Simulation summary

## TiN (No. 225), close-packed A-type step (square microfacet) on the N-terminated (111) surface, stepped (335) surface, 9.5 Å terraces separated by unreconstructed monolayer-high steps, edge termination favored by PBEsol at the middle of the chemical potential range, least coordinated site N with 3 neighbors, 0.33 N atoms per period short of the bulk-plus-terrace count, evaluated for the N atom having 5 neighbors in a 2.53 Å radius
DFT-PBEsol results
outward displacement from the bulk position normal to the vicinal surface: -0.11 Å
average bond length change relative to bulk: -0.5 %

## Cu (Fm-3m), B step (close-packed, with a triangular microfacet) on the (111) surface, unreconstructed, one layer high, from the vicinal (221) surface with terraces 7.3 Å wide, mean over the Cu atoms with 9 neighbours within 3.03 Å
DFT-PBEsol results
outward displacement from the bulk position normal to the vicinal surface: -0.03 Å
average bond length change relative to bulk: -0.7 %
ε_d − E_F (occupied states only): -2.58 eV